First-principles data

S in place of one Pd atom 4.5 Å below the Pd(111) surface by rev-vdW-DF2 => height of S above the clean surface's top atoms -4.00 Å, displacement of S from the lattice site 0.70 Å, distance from S to the nearest Pd 2.32 Å, Bader charge of S -0.12 e, largest displacement of a host atom 0.12 Å
S in place of one Si atom in the top plane of the Si-terminated MnP-type RhSi(011) surface, lattice constants ordered b < a < c by rev-vdW-DF2 => height of S above the clean surface's top atoms 0.31 Å, displacement of S from the lattice site 0.31 Å, distance from S to the nearest Rh 2.45 Å, distance from S to the nearest Si 2.64 Å, Bader charge of S -0.44 e, largest displacement of a host atom 0.07 Å
S-substituted NbSi<sub>2</sub>(10-12) (Si-terminated, one Si → S, site depth 1.9 Å) by rev-vdW-DF2 => height of S above the clean surface's top atoms -1.71 Å, displacement of S from the lattice site 0.21 Å, distance from S to the nearest Nb 2.48 Å, distance from S to the nearest Si 2.51 Å, Bader charge of S -1.04 e, largest displacement of a host atom 0.37 Å
S-substituted Al<sub>3</sub>Ta(110) (Al-terminated, one Al → S, site depth 1.1 Å), S moves off-site on relaxation by rev-vdW-DF2 => height of S above the clean surface's top atoms 0.07 Å, displacement of S from the lattice site 1.12 Å, distance from S to the nearest Al 2.60 Å, distance from S to the nearest Ta 2.89 Å, Bader charge of S -1.38 e, largest displacement of a host atom 0.14 Å
S in place of one W atom 3.1 Å below the W(100) surface by rev-vdW-DF2 => height of S above the clean surface's top atoms -3.60 Å, displacement of S from the lattice site 0.53 Å, distance from S to the nearest W 2.45 Å, Bader charge of S -0.89 e, largest displacement of a host atom 0.08 Å
single S-for-Ni substitution 1.7 Å under the mixed Ni–Si termination of NiSi(111), cell edges b₀ < a₀ < c₀, S sits off the site in the optimized structure by rev-vdW-DF2 (remark: a host atom moved far off its site; metastable, as the impurity lies lower away from the site) => height of S above the clean surface's top atoms -0.09 Å, displacement of S from the lattice site 1.86 Å, distance from S to the nearest Ni 2.24 Å, distance from S to the nearest Si 2.29 Å, Bader charge of S -0.87 e, largest displacement of a host atom 1.49 Å
single S_Ru defect on a site 0.8 Å under the stepped (10-15) surface of Ru, S moves off-site on relaxation by rev-vdW-DF2 (remark: metastable, as the impurity lies lower away from the site) => height of S above the clean surface's top atoms 0.32 Å, displacement of S from the lattice site 1.46 Å, distance from S to the nearest Ru 2.29 Å, Bader charge of S -0.45 e, largest displacement of a host atom 0.28 Å
S_Rh in Rh(110) (site depth 4.0 Å) by rev-vdW-DF2 => height of S above the clean surface's top atoms -4.34 Å, displacement of S from the lattice site 0.50 Å, distance from S to the nearest Rh 2.33 Å, Bader charge of S -0.23 e, largest displacement of a host atom 0.07 Å
one S-for-Si substitution 0.6 Å deep in C54-type TiSi<sub>2</sub>(111) with Si termination, lattice parameters a < b < c by rev-vdW-DF2 (remark: the clean surface is partly reconstructed) => height of S above the clean surface's top atoms -0.31 Å, displacement of S from the lattice site 0.47 Å, distance from S to the nearest Ti 2.35 Å, distance from S to the nearest Si 2.84 Å, Bader charge of S -1.02 e, largest displacement of a host atom 0.25 Å
CoSi(100) slab with one S atom substituted at the Si site 3.0 Å below its Co/Si-terminated surface by rev-vdW-DF2 => height of S above the clean surface's top atoms -2.93 Å, displacement of S from the lattice site 0.06 Å, distance from S to the nearest Co 2.20 Å, Bader charge of S -0.57 e, largest displacement of a host atom 0.18 Å
S in place of one Rh atom 2.3 Å below the Al/Rh-terminated RhAl(110) surface, S relaxes off the site by rev-vdW-DF2 => height of S above the clean surface's top atoms -1.44 Å, displacement of S from the lattice site 0.97 Å, distance from S to the nearest Al 2.40 Å, distance from S to the nearest Rh 2.46 Å, Bader charge of S -1.12 e, largest displacement of a host atom 0.67 Å
S in place of one Ir atom in the top plane of the Ir(111) surface, S relaxes off the site by rev-vdW-DF2 => height of S above the clean surface's top atoms 1.39 Å, displacement of S from the lattice site 1.90 Å, distance from S to the nearest Ir 2.24 Å, Bader charge of S -0.17 e, largest displacement of a host atom 0.09 Å
S_Pt in Pt(111) (site depth 2.3 Å), S moves off-site on relaxation by rev-vdW-DF2 => height of S above the clean surface's top atoms -1.51 Å, displacement of S from the lattice site 0.96 Å, distance from S to the nearest Pt 2.23 Å, Bader charge of S 0.10 e, largest displacement of a host atom 0.39 Å
S-substituted Mo<sub>3</sub>Si(110) (Si-terminated, one Si → S, site depth 3.2 Å) by rev-vdW-DF2 => height of S above the clean surface's top atoms -3.33 Å, displacement of S from the lattice site 0.11 Å, distance from S to the nearest Mo 2.57 Å, Bader charge of S -1.01 e, largest displacement of a host atom 0.13 Å